First-principles data

With HSE06 at r²SCAN's lattice, we obtain for interstitial Al in diamond cubic Si in Fd-3m (charge +2, Td symmetry) a mean distance from Al to 4 Si neighbours (for the defect's Al, 64-site cell, one k-point) of 2.478 Å. Calculations on Pd at the (21-31) twin interface of hcp Ru (lowest-energy site, one solute atom per 0.93 nm²) with r2SCAN yield a shortest Pd-Ru distance from the solute of 2.61 Å, a Bader charge of the Pd solute of -0.30 e and a Voronoi volume of the Pd solute of 15.4 Å³. With r²SCAN+rVV10, we obtain for a shorted capacitor of tetragonal (P42/nmc) ZrO2 (100) between O-ended RuO2(100) electrodes (8 cation planes thick, clamped to the polar phase's lattice, pseudocubic indices, fourfold axis in the plane along the polar phase's long axis, rutile RuO2 strained to fit the film, single domain) (remark: not checked against measurements; an electrode reconstructed; an interface reacted; sensitive to spin) an out-of-plane electric field in the film (magnitude) of 0.0 MV/cm. Calculations on the reaction (Cp)* → CHCHCHCHCH* on Co/Si-terminated CoSi2(110) with r²SCAN+rVV10//rev-vdW-DF2 (remark: the same calculation in rev-vdW-DF2 missed its lab check) yield an activation barrier from the adsorbed reactant of 0.69 eV. Calculations on Zn on Cu's site in Cu2O in Pn-3m (charge -1, atom: Cu with 2 O at 1.89 Å and 1 Zn at 2.48 Å, 2.5 Å from the defect) with HSE06 ΔSCF on r²SCAN geometries (remark: such values missed their lab check, which had only other elements; less sure, as charge may have moved towards the hole) yield a core-level Cu 2p binding-energy shift (relative to the perfect crystal) of -1.41 eV. With r2SCAN, we obtain for the (Al_Ga + V_Ga) complex in monoclinic IGZO in P2/m, No. 10 (Ga and Zn ordered in rows, charge -3, C1 symmetry, further mode above the host's phonon bands: the only one, largest on an O with 1 Ga and 2 Zn as neighbours) a harmonic wavenumber of 735 cm-1. With r2SCAN, we obtain for near-interface V_O, SiO2 on Si-strained Si0.75Ge0.25(110) (0.1 Å into the Si0.75Ge0.25 from interface 1, total charge 0, reaction: Si-Si + H2 → Si-H + H-Si) (remark: one path at one site in one model; not checked against measurements) a forward barrier of 2.20 eV, a reverse barrier of 2.42 eV and a reaction energy (final less initial state) of -0.22 eV. Calculations on the point defect Mo_Ga in β-gallium oxide (charge +1, spin 1, on the Ga site with 6 O at a mean 2.00 Å, about C1 symmetry, nucleus: Ga with 4 O at 1.83 to 1.85 Å, 3.38 Å from the atom with the most spin) with PBEsol on HSE06 geometries (remark: the isotropic part lacks core polarization) yield an isotropic ⁶⁹Ga hyperfine coupling a of 43.6 MHz and an axial ⁶⁹Ga hyperfine coupling b (A∥ = a + 2b) of 1.67 MHz. Calculations on the etch step NF3(g) → F (on 1 W) + NF2 (on 1 O) (NF3 breaking its N-F bond) on clean monoclinic WO3(001) surface (in-plane supercell area: 1.08 nm2) with r²SCAN+rVV10 yield a F-N distance at the transition state (a bond that the reaction breaks) of 2.05 Å and a lower bound on the transition state's imaginary frequency of 222 cm-1. With transition-state theory on r²SCAN+rVV10, we obtain for the etch step (*Ge)2GeBr2 + HBr(g) → (*Ge)GeBr3 + *GeH (HBr breaking the Ge-Ge back bond; once the site has reacted with 1 HBr) on (2×1)-reconstructed Ge(100) surface with each dimer atom capped by a single Br (lateral cell size: 1.28 nm²) (remark: this method missed its lab check on barriers; a higher saddle may lie on the way; includes the strain of a crowded layer) a log10 of the rate of crossing the barrier in s⁻¹ (from the gas at 1 Torr, per free site, 25 °C) of -19.7, a log10 of the rate of crossing the barrier in s⁻¹ (from the gas at 1 Torr, per free site, 250 °C) of -10.1, a log10 of the rate of crossing the barrier in s⁻¹ (from the gas at 1 Torr, per free site, 600 °C) of -4.9, a log10 of the rate constant of crossing the barrier in s⁻¹ (from the adsorbed state, 25 °C) of -14.1 and a log10 of the rate constant of crossing the barrier in s⁻¹ (from the adsorbed state, 250 °C) of -3.1. With PBE0-D3(BJ) on r²SCAN+rVV10 geometries, we obtain for the reaction Ge-S + H2 → Ge-H + H-S of one molecule with one Ge-S bond in amorphous phase of GeS2 (local geometry of one bond selected for a low transition state: length 2.33 Å, Ge–S–Ge angles involving it 76° and 81°, 4 S nearest neighbours at the attacked Ge, 3 Ge at the leaving S) (remark: a learned potential made the glass; a higher saddle may lie on the way) a computed gap of the cell at Γ (at the transition state) of 3.28 eV. With r²SCAN-D4//ωB97X-D3(BJ), we obtain for Sn(CH3)4 + SiHCl → Sn(SiHClCH3)(CH3)3 (insertion, gas phase) (remark: the same calculation in ωB97M-V missed its lab check on activation energies) an activation enthalpy at 298 K (from separated reactants, singlet path) of -8.6 kJ/mol. Calculations on a bilayer of BiTeI (I-Bi-Te from the bottom) on BiTeI (Te-Bi-I from the bottom) in AbC BcA stacking (sites lettered from the bottom, anions in capitals) with HSE06-D3(BJ) on r²SCAN+rVV10 geometries (remark: not checked against measurements; sensitive to the layer spacing, which this method didn't relax) yield an energy relative to AbC AbC stacking of 6.74 meV per unit cell. Calculations on the reaction Ge-O-H* + GaMe3 → Ge-O-GaMe2* + CH4 (next cycle's ligand exchange; following O-H* + GeCl4 → O-GeCl3* + HCl and then O-GeCl3* + H2O → O-GeCl2(OH)* + HCl and then O-GeCl2(OH)* + H2O → O-GeCl(OH)2* + HCl and then O-GeCl(OH)2* + H2O → O-Ge(OH)3* + HCl; the grafted Ge is bonded to one O of the surface) on (101)-oriented alpha-cristobalite SiO2 with a silanol number of 4.9 OH/nm2 (all single silanols) (computational cell spanning 1.63 nm^2) with transition-state theory on HSE06-D3(BJ)//r²SCAN+rVV10 with a ωB97M-V cluster correction (remark: r2SCAN+rVV10 missed its lab check on barriers) yield a log10 of the rate constant of crossing the barrier in s⁻¹ (from the adsorbed state, 300 °C) of 5.4 and a log10 of the rate constant of crossing the barrier in s⁻¹ (from the adsorbed state, 400 °C) of 6.5. Calculations on an ordered monolayer of the thiol C11H22S (R-SH → RS* + H*, R = undec-10-enyl, H* on a surface anion) on bare m-HfO2(001) surface (1-molecule cell, 3.79 molecules/nm²) with optB88-vdW on rev-vdW-DF2 geometries (remark: not checked against measurements; the surface may rebuild to a lower form) yield a reaction energy per molecule (from the uncoated surface and the gas, negative if favourable) of -2.64 eV. Calculations on a Ga atom (bonded to 5 O at 1.89 to 2.05 Å) in amorphous In-Ga-Zn oxide (In:Ga:Zn = 1:2:1) (defect-free, quenched sample 8) with r2SCAN (remark: such values missed their lab check; a learned potential made the glass) yield a quadrupole coupling C_Q of ⁷¹Ga of -10.4 MHz and a field-gradient asymmetry η of 0.67. Calculations on the point defect Ir_Mg in cubic Mg3CdTe4 in P-43m, No. 215 (ordered alloy) with r²SCAN+rVV10 with HSE06 band edges yield a highest stable charge of 2 e and a lowest stable charge of -1 e. Calculations on the band of the Ga-O stretch of O bonded to Ga and Mo (mixed with the skeletal bend at Mo bonded to As, Cl and two O; skeletal bend at Ga bonded to three As and O; one mode per cell) at the reacting site after the step MoO2Cl2 → MoO2Cl* + Cl* on bare GaAs(110) (1.4 nm² cell) with PBEsol (remark: not checked against measurements; the product may have lower forms; rough, from few k-points) yield an infrared intensity (per cell, summed over both in-plane directions) of 130 km/mol. With r2SCAN, we obtain for Ga replacing As near the interface between pseudomorphic In0.5Ga0.5As and the InP(001) substrate (6.7 Å into the In0.5Ga0.5As from interface 1, at a site bonded to 2 Ga + 2 In, Fermi level at the VBM of In0.5Ga0.5As, against α-Ga and grey As) (remark: one site in one model; not checked against measurements) a formation energy (charge 0) of 2.08 eV, a formation energy (charge -1) of 2.31 eV and a formation energy (charge -2) of 2.88 eV. With HSE06, we obtain for interstitial Co in Al7BN8 in Cm (an ordered alloy, with the pure elements as reservoirs) (remark: a lower state may be missing; a hybrid suits this metal reservoir poorly; not checked against measurements) a formation energy with Fermi level at valence band top (charge -1) of 6.91 eV. Calculations on Al migration by the vacancy mechanism in Pd2Si in P-62m (on Pd's site, paired with a vacancy of Pd) with r2SCAN (remark: this method missed its lab check) yield an activation energy of diffusion at a fixed vacancy concentration of 0.95 eV. With harmonic transition-state theory on rev-vdW-DF2, we obtain for the reaction Al(N(CH3)2)3* → Al(N(CH3)2)2* + N(CH3)2* on Al/Ni-terminated NiAl(110) precovered with 3.0 (Cp) per nm² (periodic surface cell of 1.64 square nanometres) (remark: this method missed its lab check on clean surfaces' barriers; the layer rearranges into a higher form than its reference, and a lower one may exist; may be too fast, as any rise to the separated fragments isn't counted) a log10 of the forward rate constant in s⁻¹ (200 °C) of -2.7, a log10 of the forward rate constant in s⁻¹ (300 °C) of -0.5, a log10 of the forward rate constant in s⁻¹ (400 °C) of 1.0 and a log10 of the reaction probability per collision from the gas (300 °C, if the layer doesn't block it) of -11.1. Calculations on an O atom (in C3H7AlO; bonded to C and Al) of the adsorbed product of the step O-H* + O-AlMe(OiPr)* → (O)2Al(OiPr)* + CH4 (earlier: AlMe2(OiPr) monomer binds at O-H and loses Me as CH4) on hydroxyl-terminated α-Al2O3(0001) at a bridging OH coverage of 15.3 nm⁻² (coverage 0.73 × 10¹⁴ cm⁻²) with PBEsol ΔSCF on r²SCAN+rVV10 geometries (remark: its lab check passed, but had no case like this; the product may have lower forms) yield a core-level O 1s binding-energy shift (relative to the substrate's own line) of 0.56 eV. With HSE06 on r²SCAN geometries, we obtain for a Zn atom (with a share of the trapped electrons; neighbours O at 1.95, 2.15 and 2.17 Å; nearest metal Zn at 2.40 Å; 1.77 Å from the defect) at an O vacancy holding one H (charge -1; as H on metal; the missing O was bonded to 4 Zn; nearest metals Zn at 1.6 Å, Zn at 1.8 Å, Zn at 1.8 Å, Zn at 2.3 Å and Zn at 3.1 Å) in amorphous In-Ga-Zn oxide (In:Ga:Zn = 1:3:6) (remark: such values missed their lab check; a learned potential made the glass; metals trap two of the electrons, and in HSE06 such forms are almost never as stable as charge +1) a quadrupole coupling C_Q of ⁶⁷Zn of -22.3 MHz and a field-gradient asymmetry η of 0.72. With r²SCAN on HSE06 geometries, we obtain for the point defect Sb_N in aluminum nitride (charge +1, spin 1/2, about C3v symmetry, nucleus: Al with 4 N at 1.85 to 1.95 Å and 1 Al at 2.61 Å, 4.73 Å from the atom with the most spin, mean of 3 alike) (remark: the sign means little, as η is near 1) a quadrupole coupling eQVzz/h of ²⁷Al of -7.03 MHz. Calculations on the (C_O + F_O) complex in HZO in Pc, No. 7 (polar orthorhombic, alternating Hf and Zr (001) layers, -2 charge state, spin 1/2, occupying the O site coordinated by 1 Hf and 2 Zr (average distance 2.11 Å) and the O site coordinated by 2 Hf and 2 Zr (average distance 2.19 Å), near-C1 point symmetry) with HSE06 yield a net spin on all the C atoms of 0.00 electrons, a net spin on all the F atoms of 0.02 electrons, a net spin on all the Hf atoms of 0.12 electrons, a net spin on all the O atoms of 0.29 electrons and a net spin on all the Zr atoms of 0.57 electrons. Calculations on interstitial-type N defect near the boundary of non-crystalline HfO2 on non-crystalline InGaZn4O7 (0.6 Å into the amorphous HfO2 from interface 2, bonded to 3 O at charge +5, bonded to 1 Hf + 1 In + 1 O + 1 Zn at charge -1, Fermi level at the VBM of amorphous InGaZn4O7, against N2 molecules) with r2SCAN (remark: one site in one model; its depth differs with its charge; not checked against measurements) yield a formation energy (charge +2) of 0.57 eV. Calculations on the (F_O + Hf_La) complex in A-lanthanum oxide (charge -1, spin 1/2, on the O site with 6 La at a mean 2.73 Å, about C1 symmetry, nucleus: La with 6 O at 2.35 to 2.91 Å and 1 F at 2.76 Å, with the most spin) with DD-PBE0 on HSE06 geometries (remark: the cell is far too small for this state) yield a net spin on the atom (in its Voronoi cell) of 0.123 electrons. With PBEsol on r²SCAN geometries, we obtain for rhodium diffusion via vacancies in hexagonal Ti2AlC in P63/mmc, No. 194 (substituting for Al, as a complex with a vacant Al site) (remark: the same calculation in r2SCAN missed its lab check; diffusion in real samples may be far faster) an activation energy of diffusion with equilibrium vacancies (against bulk Al) of 3.66 eV. With r2SCAN, we obtain for a Ga atom (neighbours O at 1.83, 1.87 and 1.91 Å; H at 1.65 Å; nearest metal Zn at 2.89 Å; 1.65 Å from the defect) at an O vacancy holding one H (charge -1; as H on metal; the missing O was bonded to 2 Ga and 1 Zn; nearest metals Ga at 1.4 Å, Zn at 1.8 Å, Ga at 2.2 Å, Ga at 3.1 Å and Ga at 3.2 Å) in a-GaZnO (Ga:Zn = 2:1) (remark: not checked against measurements; a learned potential made the glass; metals trap two of the electrons; without the cell's charged background, about 0.2 eV higher per unit of positive charge; with the core hole its sign may differ) an initial-state Ga 1s binding-energy shift (relative to its element's mean in the defect-free film) of 0.76 eV and an initial-state Ga 1s binding-energy shift (relative to the same atom without the defect) of 0.63 eV. With transition-state theory with Eckart tunneling on PBE0-D3(BJ)//ωB97X-D3(BJ), we obtain for the gas-phase formation of Mo(CH3O)I3 and HI from MoI4 and CH3OH by protonolysis (remark: the same calculation in ωB97M-V missed its lab check on rates) a log10 of the rate constant in cm³ molecule⁻¹ s⁻¹ (100 °C, high-pressure limit) of -18.0, a log10 of the rate constant in cm³ molecule⁻¹ s⁻¹ (200 °C, high-pressure limit) of -17.1, a log10 of the rate constant in cm³ molecule⁻¹ s⁻¹ (300 °C, high-pressure limit) of -16.5 and a log10 of the rate constant in cm³ molecule⁻¹ s⁻¹ (400 °C, high-pressure limit) of -16.0. Calculations on the gas-phase dissociative electron attachment e⁻ + As(SMe)3 → As(SMe)2⁻ + SMe with r²SCAN-D4//ωB97X-D3(BJ) (remark: not checked against measurements) yield a thermochemical threshold energy at 0 K of 0.68 eV.